Calculated properties

| Crystal | System | Method | Remark | Result |
|---|---|---|---|---|
| hydroxylated α-Al2O3 (0001) facet with bridge-bonded OH at a surface concentration of 15.3/nm² | O atom (in a molecule with no bond to the surface; bonded to H and O; accepting an H bond from O) of intact adsorbed H2O2, areal coverage of 0.73 per square nanometer | PBEsol ΔSCF on r2SCAN+rVV10 geometries | less sure, as electrons probably drifted into a level that the hole pulls down | core-level O 1s binding energy (from the vacuum level of the adsorbate-free surface, calibrated to one measured line) 539.05 eV; core-level O 1s binding-energy shift (relative to the substrate's own line) 4.71 eV |
| hydroxylated wurtzite ZnO(10-10) with 3.0 terminal OH, 3.0 bridging OH and 3.0 H2O per nm² | surface O atom (bonded to Zn, and to Si of the adsorbate; accepting an H bond from O; 0.1 Å below the adsorbate-free surface's top heavy atom) beside the adsorbed product of the step O-H* + SiH(NMe2)3 → O-SiH(NMe2)2* + HNMe2, areal coverage of 0.75 per square nanometer | r2SCAN ΔSCF on r2SCAN+rVV10 geometries | its lab check passed, but had no case like this; the product may have lower forms | core-level O 1s binding energy (from the vacuum level of the adsorbate-free surface, calibrated to one measured line) 535.16 eV; core-level O 1s binding-energy shift (relative to the substrate's own line) 0.21 eV; initial-state part of the O 1s shift (relative to the substrate's own line) -0.66 eV; final-state (screening) part of the O 1s shift (relative to the substrate's own line) 0.87 eV |